Computed values

r²SCAN run on Sc3C4 [P4/mnc], at 300 K (remark: metallic, and in good metals electrons carry most of the heat; the lattice part leaves out scattering by electrons, so may be too high) finished: κL along a = 8.8 W/mK, phonon thermal conductivity along b = 8.8 W/mK, lattice thermal conductivity κl in the c direction = 5.5 W/mK
r²SCAN+rVV10 run on NaCl-type barium monoselenide, 300 K finished: lattice thermal conductivity (kL) = 9.6 W/mK, isotopically pure lattice thermal conductivity = 9.8 W/mK, κph with boundary scattering for 100 nm grains = 6.1 W/mK, lattice thermal diffusivity = 8.5 mm²/s, constant-volume heat capacity = 1.13 MJ/(m³ K), heat-capacity-weighted anharmonic linewidth-to-frequency ratio in percent = 0.91
r²SCAN run on cubic Co2ZnS4 [Fd-3m, #227], 300 K finished: lattice thermal conductivity (kL) = 28 W/mK, isotopically pure lattice thermal conductivity = 28 W/mK, κph with boundary scattering for 100 nm grains = 11 W/mK, lattice thermal diffusivity = 12 mm²/s, constant-volume heat capacity = 2.26 MJ/(m³ K), heat-capacity-weighted anharmonic linewidth-to-frequency ratio in percent = 0.47
r²SCAN run on triclinic BaGeB2Se6 [P1, #1], 600 K finished: lattice thermal conductivity (kL) = 0.99 W/mK, isotopically pure lattice thermal conductivity = 1.0 W/mK, κph with boundary scattering for 100 nm grains = 0.81 W/mK, lattice thermal diffusivity = 0.58 mm²/s, constant-volume heat capacity = 1.71 MJ/(m³ K), heat-capacity-weighted anharmonic linewidth-to-frequency ratio in percent = 2.9
r²SCAN run on tetragonal NbGdNaKO5 [P4/nmm, #129], 300 K finished: lattice thermal conductivity (kL) = 2.5 W/mK, isotopically pure lattice thermal conductivity = 2.5 W/mK, κph with boundary scattering for 100 nm grains = 2.0 W/mK, lattice thermal diffusivity = 1.1 mm²/s, constant-volume heat capacity = 2.29 MJ/(m³ K), heat-capacity-weighted anharmonic linewidth-to-frequency ratio in percent = 5.5
r²SCAN run on orthorhombic Sr2SnO4 (distrontium stannate) [Pbam, #55], 600 K finished: κL along a = 3.4 W/mK, phonon thermal conductivity along b = 4.1 W/mK, lattice thermal conductivity κl in the c direction = 5.7 W/mK
r²SCAN run on SrB2S4 [P21/c], at 300 K finished: lattice thermal conductivity (kL) = 2.1 W/mK, isotopically pure lattice thermal conductivity = 2.2 W/mK, κph with boundary scattering for 100 nm grains = 1.7 W/mK, lattice thermal diffusivity = 1.3 mm²/s, constant-volume heat capacity = 1.68 MJ/(m³ K), heat-capacity-weighted anharmonic linewidth-to-frequency ratio in percent = 1.7
r²SCAN run on tetragonal ordered Cd0.2Zn0.8O [I-4m2, #119], 300 K finished: lattice thermal conductivity (kL) = 15 W/mK, isotopically pure lattice thermal conductivity = 16 W/mK, κph with boundary scattering for 100 nm grains = 9.9 W/mK, lattice thermal diffusivity = 5.6 mm²/s, constant-volume heat capacity = 2.67 MJ/(m³ K), heat-capacity-weighted anharmonic linewidth-to-frequency ratio in percent = 0.95
r²SCAN run on IrN2 [P21/c], at 300 K finished: lattice thermal conductivity (kL) = 130 W/mK, isotopically pure lattice thermal conductivity = 140 W/mK, κph with boundary scattering for 100 nm grains = 39 W/mK, lattice thermal diffusivity = 50 mm²/s, constant-volume heat capacity = 2.72 MJ/(m³ K), heat-capacity-weighted anharmonic linewidth-to-frequency ratio in percent = 0.21
r²SCAN run on orthorhombic yttrium monoaluminate, 600 K finished: lattice thermal conductivity (kL) = 5.6 W/mK, isotopically pure lattice thermal conductivity = 5.6 W/mK, κph with boundary scattering for 100 nm grains = 4.3 W/mK, lattice thermal diffusivity = 1.5 mm²/s, constant-volume heat capacity = 3.72 MJ/(m³ K), heat-capacity-weighted anharmonic linewidth-to-frequency ratio in percent = 3.4
r²SCAN run on tetragonal Zr3Te [I-4, #82], 300 K (remark: metallic, and in good metals electrons carry most of the heat; the lattice part leaves out scattering by electrons, so may be too high) finished: lattice thermal conductivity (kL) = 3.2 W/mK, isotopically pure lattice thermal conductivity = 3.2 W/mK, κph with boundary scattering for 100 nm grains = 2.1 W/mK, lattice thermal diffusivity = 1.8 mm²/s, constant-volume heat capacity = 1.73 MJ/(m³ K), heat-capacity-weighted anharmonic linewidth-to-frequency ratio in percent = 0.79
r²SCAN+rVV10 run on triclinic In2NiSe4 [P1, #1], 600 K finished: κL along a = 0.92 W/mK, phonon thermal conductivity along b = 0.97 W/mK, lattice thermal conductivity κl in the c direction = 1.1 W/mK
r²SCAN run on monoclinic IrInSe3 [C2/m, #12], 300 K finished: lattice thermal conductivity (kL) = 8.2 W/mK, isotopically pure lattice thermal conductivity = 8.3 W/mK, κph with boundary scattering for 100 nm grains = 3.7 W/mK, lattice thermal diffusivity = 4.8 mm²/s, constant-volume heat capacity = 1.69 MJ/(m³ K), heat-capacity-weighted anharmonic linewidth-to-frequency ratio in percent = 1.0
r²SCAN+rVV10 run on orthorhombic CdCu2GeTe2Se2 [Fmm2, #42], 300 K finished: κL along a = 4.1 W/mK, phonon thermal conductivity along b = 3.9 W/mK, lattice thermal conductivity κl in the c direction = 3.1 W/mK
r²SCAN+U run on Ba4NdMn3O12 [R-3m], at 300 K (remark: metallic, and in good metals electrons carry most of the heat; the lattice part leaves out scattering by electrons, so may be too high) finished: lattice thermal conductivity (kL) = 1.2 W/mK, isotopically pure lattice thermal conductivity = 1.2 W/mK, κph with boundary scattering for 100 nm grains = 1.2 W/mK, lattice thermal diffusivity = 0.51 mm²/s, constant-volume heat capacity = 2.36 MJ/(m³ K), heat-capacity-weighted anharmonic linewidth-to-frequency ratio in percent = 4.4
r²SCAN run on C14 Co2Ta [P63/mmc, #194], 600 K (remark: metallic, and in good metals electrons carry most of the heat; the lattice part leaves out scattering by electrons, so may be too high) finished: κL along a = 3.9 W/mK, phonon thermal conductivity along b = 3.9 W/mK, lattice thermal conductivity κl in the c direction = 4.0 W/mK
r²SCAN run on rhombohedral AlLu3O6 [R-3, #148], 300 K finished: lattice thermal conductivity (kL) = 11 W/mK, isotopically pure lattice thermal conductivity = 11 W/mK, κph with boundary scattering for 100 nm grains = 5.5 W/mK, lattice thermal diffusivity = 4.4 mm²/s, constant-volume heat capacity = 2.59 MJ/(m³ K), heat-capacity-weighted anharmonic linewidth-to-frequency ratio in percent = 1.5
r²SCAN+U run on Ba2MnTiO6 [R-3m], at 300 K finished: κL along a = 5.2 W/mK, phonon thermal conductivity along b = 5.2 W/mK, lattice thermal conductivity κl in the c direction = 5.9 W/mK
r²SCAN run on monoclinic PtMg2Ag3O6 [C2/m, #12], 600 K (remark: metallic, and in good metals electrons carry most of the heat; the lattice part leaves out scattering by electrons, so may be too high) finished: κL along a = 5.2 W/mK, phonon thermal conductivity along b = 5.0 W/mK, lattice thermal conductivity κl in the c direction = 10 W/mK
r²SCAN run on CuMgAs2O7 [P21/c], at 300 K finished: κL along a = 2.5 W/mK, phonon thermal conductivity along b = 2.6 W/mK, lattice thermal conductivity κl in the c direction = 2.5 W/mK
r²SCAN run on monoclinic ordered Hf0.5Zr0.5O2 [P21/c, #14], 600 K finished: κL along a = 6.6 W/mK, phonon thermal conductivity along b = 6.0 W/mK, lattice thermal conductivity κl in the c direction = 7.2 W/mK
r²SCAN run on monoclinic TiHfCa2O6 [P21/c, #14], 300 K finished: lattice thermal conductivity (kL) = 4.1 W/mK, isotopically pure lattice thermal conductivity = 4.1 W/mK, κph with boundary scattering for 100 nm grains = 3.2 W/mK, lattice thermal diffusivity = 1.5 mm²/s, constant-volume heat capacity = 2.75 MJ/(m³ K), heat-capacity-weighted anharmonic linewidth-to-frequency ratio in percent = 2.6
r²SCAN run on orthorhombic lanthanum gallium oxide [Pnma, #62], 300 K finished: lattice thermal conductivity (kL) = 4.8 W/mK, isotopically pure lattice thermal conductivity = 4.8 W/mK, κph with boundary scattering for 100 nm grains = 3.5 W/mK, lattice thermal diffusivity = 1.7 mm²/s, constant-volume heat capacity = 2.84 MJ/(m³ K), heat-capacity-weighted anharmonic linewidth-to-frequency ratio in percent = 3.0
r²SCAN run on LiSrC3O3N3 [C2/c], at 600 K finished: lattice thermal conductivity (kL) = 1.3 W/mK, isotopically pure lattice thermal conductivity = 1.3 W/mK, κph with boundary scattering for 100 nm grains = 1.2 W/mK, lattice thermal diffusivity = 0.43 mm²/s, constant-volume heat capacity = 2.97 MJ/(m³ K), heat-capacity-weighted anharmonic linewidth-to-frequency ratio in percent = 5.4